Simulation summary

With DFT-HSE06, we obtain for the Ba5AgZn4 (110) surface in P4/mmm (film thickness 8.5 Å) (remark: doubtful: it includes the strain energy of another functional's geometry) a surface energy σ of 0.43 J m⁻².
Calculations on Cl replacing Br in CsBrF6 in R-3m (1 of 4 replaced) with DFT-r2SCAN yield an a of 5.721 Å, a length of lattice vector c of 15.41 Å, a mean distance between the dopant and its 6 nearest neighbours of 1.799 Å and a relative variation of the volume per atom of -1.177 %.
Calculations on the La3ScZn4 (110) surface in P4/mmm (film thickness 4.9 Å) with HSE03 yield an E_vac − EF of 3.00 eV.
Calculations on a neutral vacant In site in Hf5In3 in P63/mcm (in the indium-rich limit, using a cell of 32 atoms) with DFT-r2SCAN yield a formation energy of 3.14 eV.
Calculations on the (100) surface of Pd3S in Cmcm (14.6 Å film) with r²SCAN+SOC yield an E_vac − EF of 4.17 eV.
Calculations on Ca4Cu2SO5 in C2/m with DFT-r2SCAN yield an average distance from O to the nearest atom of 1.927 Å and an average distance from S to the nearest atom of 2.330 Å.
Calculations on the Ba2VO4 (001) surface in I4/mmm (film thickness 19.9 Å) with DFT-PBEsol yield a density of states within about 0.2 eV of the Fermi energy of 0.420 states/eV per atom, a spin polarization near EF of 83.72 % and a maximum atom-resolved spin moment of 0.626 μ_B.
With rev-vdW-DF2, we obtain for a (101) film of Sr3Ca4 (approx. thickness: 9 Å, orientation: {710} (parent cubic basis)) a density of states within about 0.2 eV of the Fermi energy of 1.329 states/eV per atom.